According to Stillinger-Weber (force field), Zn3Cd3S4Se2 (P3m1, no. 156) has a Hill-averaged shear modulus G_H of 36.96 GPa, an aggregate Young's modulus Y (VRH) of 94.62 GPa, a C11 of 122.5 GPa, a C12 of 47.18 GPa, a C13 of 43.90 GPa and a C33 of 130.7 GPa.
According to HSE06@PBE, ordered Ba0.5Sr0.5HfO3 (P4/mmm, no. 123) has a computed smallest direct gap of 5.694 eV.
At the PBEsol+D3 level, ZnO (P4/nmm, no. 129) shows a heat of formation of -1.04 eV/atom. Experimentally, ZnO (hexagonal, P63mc) has a formation enthalpy of -348 kJ/mol (293 K).
According to MACE-MPA-0 (machine-learned potential), rhombohedral GeSe (R3m) has a Hill-averaged shear modulus G_H of 14.96 GPa, an aggregate Young's modulus Y (VRH) of 38.51 GPa, a C11 of 80.84 GPa, a C12 of 24.91 GPa, a C13 of 23.67 GPa and a C33 of 23.53 GPa.
According to GLLB-SC, an ultrathin sheet of SnS2 has a computed band-gap energy of 2.82 eV.
At the GGA-PBE level, B20 OsSi (remark: without LO-TO splitting) shows a highest optical phonon frequency at Γ of 469 cm^-1.
At the HSE06@PBE level, BaCaZr2O6 (Cmcm) shows a computed band-gap energy of 5.30 eV.
According to DFT-LDA, ordered PbSn0.5Ge0.5F4 (P4mm, no. 99) (remark: doubtful: it includes the strain energy of another functional's geometry) has a heat of formation of -2.53 eV/atom.
According to GGA-PBEsol, TiZrHfSiO8 (P2, no. 3) has a CBM effective mass of 1.02 m_0.
At the GGA-PBE level, SnTiBa2O6 (Pmm2, no. 25) (remark: without LO-TO splitting) shows a highest optical phonon frequency at Γ of 655 cm^-1.
At the GGA-PBE level, CoNi2Si6 (P-3m1) (-3% biaxial strain in the (0001) plane) shows a cell volume per atom of 12.5 Å3/atom.
At the PET-MAD-S 1.6 (machine-learned potential) level, TaBiSe4 (Cmmm, no. 65) shows a cell volume per atom of 28.1 Å3/atom.